DFT results

formula  system  method  remark  reactive adsorption energy from the gas (negative if exothermic) [eV]
Hf(OiPr)4 adsorbed on dried amorphous SiO2, with strained, exposed Si and 1.4 free OH per nm²  coverage 0.34 per nm², reacted: split into HfC9H21O3 (on O and Si) and C3H7O (on Si), 1 Hf-O bond opened  rev-vdW-DF2//r2SCAN+rVV10  the same calculation in r2SCAN+rVV10 missed its lab check; one small patch, and a learned potential made the glass; counts from the monomer, though the vapour can be largely dimers; the surface is metastable, as it has a lower form; other products may be lower  -4.45
acetylacetone (enol) adsorbed on Si(110), with one H on each top Si atom  coverage 0.80 per nm², reacted: C5H9O2 (with H from the surface, on Si), 1 C-H bond opened and 1 C-H bond formed  rev-vdW-DF2//r2SCAN+rVV10  not checked against measurements; other products may be lower  -0.93
SiMe2Cl2 adsorbed on amorphous HfO2 with 6.7 OH per nm²  coverage 0.84 per nm², reacted: split into SiC2H6Cl (on O) and Cl (on Hf), 1 Si-Cl bond opened  ωB97M-V//r2SCAN+rVV10  not checked against measurements; one small patch, and a learned potential made the glass; other products may be lower  -1.87
HCl adsorbed on AlN(0001) with NH2 on 3/4 of the top Al atoms and NH3 on the remaining 1/4  coverage 1.00 per nm², reacted: split into Cl (unbound) and H (on N), 1 Cl-H bond opened  RPBE-D3//r2SCAN+rVV10  not checked against measurements; the slab has an unscreened polarization field; other products may be lower  -1.12
SiH2(NHtBu)2 adsorbed on bare Co(0001)  coverage 0.68 per nm², reacted: split into SiC8H21N2 (on Co) and H (on Co), 1 Si-H bond opened  rev-vdW-DF2  the same calculation in r2SCAN+rVV10 missed its lab check; other products may be lower  -2.85
HCl adsorbate on a bare m-ZrO2(001) slab  coverage 0.93 per nm², reacted: split into Cl (on Zr) and H (on O), 1 Cl-H bond opened  ωB97M-V//r2SCAN+rVV10  not checked against measurements; the surface is metastable, as it has a lower form  -3.02